Computed values

Compound, System, Functional, Remark, Result
monoclinic zirconium(IV) oxide, biaxially strained by -4.5% in the (001) plane, vdW-DF-cx, doubtful, m_e* 2.23 m0
germanium(IV) selenide, "two-dimensional (2D) nanosheet, in the TiSe2 lattice", LDA, -, electron work function 5.36 eV